First-principles data

Task: estimate the r2SCAN+rVV10 result for the etch step *RhF2 + *F → RhF3(g) (the Rh is an adatom, and takes F from the terrace) on Rh(111) bearing 4.0 terrace F per nm² (simulation cell with a 0.99 nm² cross-section parallel to the surface) (remark: its electronic state is in doubt; r2SCAN+rVV10's magnetism here may be an artefact; the open-shell product is less sure).
Answer: zero-point correction to the reaction energy (to the separated products) -0.02 eV

Q: What does r2SCAN on HSE06 geometries give for a Zn substitutional on Si in sinoite (disilicon dinitride oxide) (charge -1, spin 1/2, about C1 symmetry, nucleus: Zn with 1 O at 1.85 Å and 3 N at 1.91 to 2.03 Å, part of the defect, 2.03 Å from the atom with the most spin)?
A: The quadrupole coupling eQVzz/h of ⁶⁷Zn is 30.7 MHz and the net spin on the atom (in its Voronoi cell) is 0.036 electrons.